DFT results

According to RPBE on rescaled r²SCAN geometries, (111) cleavage through a layer of substitutional Zn on Al sites in aluminum (Fm$\bar{3}$m, No. 225) (3.63 Zn atoms/nm² (1 per 4 primitive surface cells), charge-neutral supercell, cleaved between atomic layers 2.30 Å apart) (remark: the same calculation in r2SCAN missed its lab check) has a change in relaxed work of separation per Zn atom (bulk-to-surface segregation energy, negative if embrittling) of -0.14 eV and a relative shift of the relaxed separation work from the pure-crystal value of -5.0 %.